[DFT (r2SCAN)] BeZnSeTe in P3m1, at 0.5 GPa: volumetric change = -0.779 %
[DFT (r2SCAN)] Sr₂Ga₂Al₂TeS₇ in Cm, no. 8, uniaxially strained by +2.4% along [100], zero transverse strain: elastic strain energy = 2.380 meV/atom, uniaxial tensile stress (negative in compression) = 1.233 GPa
[Stillinger-Weber (force field)] Hg4SSe2Te in Pmm2: B0 = 51 GPa
[DFT (r2SCAN)] Nb-Co-Ga compound NbCoGa₂ in P4/mmm, no. 123, -1% strain applied along the [100] axis (remark: without LO-TO splitting): highest Γ-point phonon frequency = 255 cm-1
[DFT (r2SCAN)] W₄V₂CN₅ in P3m1, no. 156: electrical resistivity at 300 K = 37.6 μΩ-cm
[PET-OMAD-S (machine-learned potential)] scheelite-type LuVO₄ in I4₁/a, no. 88: modulus of rigidity (Hill average) = 49.21 GPa, isotropic Young's modulus in the Voigt–Reuss–Hill (VRH) scheme = 128.7 GPa, C11 = 185.4 GPa, C12 = 66.05 GPa, C13 = 78.15 GPa, C33 = 189.0 GPa
[rSCAN] L12 CrPd₃ (remark: not the ground state): V/N = 14.7 Å³/atom
[N12] Hf-Cu-Ag-Zn compound HfCuAg₃Zn in R3m, no. 160: DOS near EF (about ±0.2 eV) = 0.300 states/eV per atom